Simulation summary

Calculations on Ga substituting for Co in Ru3CoAl4 [P4/mmm] (1 in 4) with HSE06 hybrid DFT yield a density of states within about 0.4 eV of the Fermi level of 0.363 states/eV per atom.
With SCAN+rVV10, we obtain for a neutral In interstitial in In3Ga3AsSb5 [Cm] (36-atom cell) a density of states within about 0.4 eV of the Fermi level of 0.126 states/eV per atom.
Calculations on Mo2CrIr5 [Amm2] with HSEsol yield a density of states within about 0.4 eV of the Fermi level of 0.487 states/eV per atom.
With DFT-LDA, we obtain for neutral antisite Cu on the Tl sublattice (Cu(Tl)) in CuTl2PbN6O12 [Fmmm] (simulation box of 44 atoms) a density of states within about 0.4 eV of the Fermi level of 0.213 states/eV per atom, a net spin moment of the cell of 0.000 μB and a largest spin moment on one atom of 0.000 μB.
Calculations on an In atom occupying an Al lattice site (In(Al)) (3-fold site) in IrAl3 intermetallic [P6_3/mmc] (with 4.17% indium) with MS-PBEl yield a density of states within about 0.4 eV of the Fermi level of 0.227 states/eV per atom.
Calculations on an Al atom occupying a Ge lattice site (Al(Ge)) in vanadium germanide (V7Ge) [Pm-3] (1/4 substitution) with vdW-DF2 yield a density of states within about 0.4 eV of the Fermi level of 1.113 states/eV per atom.
Calculations on a Si atom occupying an As lattice site (Si(As)) (site 4 of 4) in In6AlP3As4 [Cm] (1/12 substitution) with AM05 yield a density of states within about 0.4 eV of the Fermi level of 0.431 states/eV per atom.
With HSE06 hybrid DFT, we obtain for RhCo8 intermetallic [I4/mmm] (remark: doubtful: the cells may be in different spin or electronic states, so their differences needn't come from the stated change) a density of states within about 0.4 eV of the Fermi level of 0.435 states/eV per atom, a spin polarisation near the Fermi level of -49.27 % and a largest spin moment on one atom of 2.048 μB.
Calculations on Nb2Mo5W intermetallic [Immm] with HSE06 hybrid DFT yield a density of states within about 0.4 eV of the Fermi level of 0.386 states/eV per atom and an energy of mixing from NbMo3 and NbW3 in the Immm structure of 6.247 meV/atom.
With GGA-PBEsol, we obtain for an I atom occupying a Te lattice site (I(Te)) in Y4As3Te [Pmmm] (1/4 substitution) a density of states within about 0.4 eV of the Fermi level of 0.265 states/eV per atom.
With GGA-PBEsol, we obtain for a neutral vacancy on the In sublattice (V(In)) in Ti3Ir4In intermetallic [P4/mmm] (simulation box of 32 atoms) a density of states within about 0.4 eV of the Fermi level of 0.611 states/eV per atom.
With HSE03, we obtain for a Nb atom occupying a Ta lattice site (Nb(Ta)) (site 2 of 4) in Ta4WC2N3 [P3m1] (1/16 substitution) a density of states within about 0.4 eV of the Fermi level of 0.241 states/eV per atom.
Calculations on δ′-niobium mononitride with OFR2 yield a density of states within about 0.4 eV of the Fermi level of 0.206 states/eV per atom.
With GGA-PBEsol, we obtain for barium rhodium boride (BaRh2B2) [I4/mmm] a density of states within about 0.4 eV of the Fermi level of 0.281 states/eV per atom.
Calculations on a Zn atom occupying a Mg lattice site (Zn(Mg)) in Mg2MoPd9 intermetallic [P4/mmm] (1/8 substitution) with r2SCAN meta-GGA yield a density of states within about 0.4 eV of the Fermi level of 0.725 states/eV per atom.
Calculations on Sr2CuO3 [Immm] with mTASK yield a density of states within about 0.4 eV of the Fermi level of 0.112 states/eV per atom.
With DFT-LDA, we obtain for a neutral vacancy on the Sc sublattice (V(Sc)) (11-fold site) in scandium tin germanide (Sc6Sn2Ge) [P31m] (simulation box of 27 atoms) a density of states within about 0.4 eV of the Fermi level of 1.351 states/eV per atom.
Calculations on a Sb atom occupying a Se lattice site (Sb(Se)) in 2Ha-tantalum(IV) selenide (with 25% antimony) with HSE06+D3(BJ) yield a density of states within about 0.4 eV of the Fermi level of 0.449 states/eV per atom.
Calculations on a P atom occupying a N lattice site (P(N)) in antiperovskite Ni3InN (with 14.3% phosphorus) with r2SCAN+rVV10 yield a density of states within about 0.4 eV of the Fermi level of 0.405 states/eV per atom.
With GGA-PBEsol, we obtain for zirconium titanium tungsten silicide (ZrTiW2Si8) [C222] a density of states within about 0.4 eV of the Fermi level of 0.348 states/eV per atom.
Calculations on Cu substituting for Ru in MgRu2B2 [P4/mbm] (1 in 12) with HSE06 hybrid DFT (remark: doubtful: the cell isn't fully relaxed) yield a density of states within about 0.4 eV of the Fermi level of 0.169 states/eV per atom.
With TPSS, we obtain for an As atom occupying an Au lattice site (As(Au)) in A15 Ta3Au (1/8 substitution) a density of states within about 0.4 eV of the Fermi level of 1.030 states/eV per atom.
Calculations on Sr substituting for Ba (site 1 of 2) in Ba4La3YTe8 [R-3m] (1 in 8) with HSE06 hybrid DFT yield a density of states within about 0.4 eV of the Fermi level of 0.412 states/eV per atom.
With GGA-PBEsol, we obtain for a W atom occupying a Nb lattice site (W(Nb)) in Heusler NbCo2Al [Fm-3m] (1/8 substitution) a density of states within about 0.4 eV of the Fermi level of 0.562 states/eV per atom, a spin polarisation near the Fermi level of -3.23 %, a net spin moment of the cell of 16.73 μB and a largest spin moment on one atom of 1.054 μB.
With DFT-LDA, we obtain for a neutral N self-interstitial (N(i)) in zirconium titanium nitride (ZrTiN) [C2/m] (simulation box of 36 atoms) a density of states within about 0.4 eV of the Fermi level of 0.664 states/eV per atom.
Calculations on iron arsenide (FeAs4) [C2/m] with GGA-PBEsol yield a density of states within about 0.4 eV of the Fermi level of 0.235 states/eV per atom.
Calculations on an Ir atom occupying a Ru lattice site (Ir(Ru)) in Mg7Y3Ru intermetallic [P6_3/mmc] (1/4 substitution) with GGA-PBEsol yield a density of states within about 0.4 eV of the Fermi level of 0.659 states/eV per atom.
Calculations on barium gold silicide (BaAu6Si8) [R-3] with r2SCAN+SOC yield a density of states within about 0.4 eV of the Fermi level of 0.337 states/eV per atom.
Calculations on a neutral Sc self-interstitial (Sc(i)) in scandium zinc aluminum germanide (Sc3ZnAl3Ge2) [P31m] (simulation box of 27 atoms) with r2SCAN meta-GGA yield a density of states within about 0.4 eV of the Fermi level of 0.494 states/eV per atom.
With r2SCAN+SOC, we obtain for NbPt3 [P21/m] a density of states within about 0.4 eV of the Fermi level of 0.487 states/eV per atom.
With vdW-DF, we obtain for barium scandium lead oxide (Ba6ScPbO2) [Fm-3m] (remark: doubtful: the average over energy may be far from the value at the Fermi level itself, and can even change the other way) a density of states within about 0.4 eV of the Fermi level of 1.121 states/eV per atom.
Calculations on MnPd14Au intermetallic [P4/mmm] with HISS yield a density of states within about 0.4 eV of the Fermi level of 0.406 states/eV per atom, a spin polarisation near the Fermi level of -57.88 % and a largest spin moment on one atom of 4.526 μB.